1. SrIn5 [P6/mmm]: PET-MAD-S 1.6 (machine-learned potential) formation energy from the elements -0.31 eV/atom
2. Zr3RuO [Cmcm]: DFT (r2SCAN) (remark: without LO-TO splitting) top zone-centre optical mode 390 1/cm